[LDA on rescaled PBEsol geometries] cubic rhodium metal (Rh) (Fm-3m, no. 225), nickel impurity atom on the (111) facet, Ni substituting for a mid-terrace surface Rh atom on unreconstructed vicinal (332), close-packed B-type steps (triangular microfacet), terrace width 12.3 Å, one Ni per 8.0 Å of step: Ni magnetic moment = 0.0 μB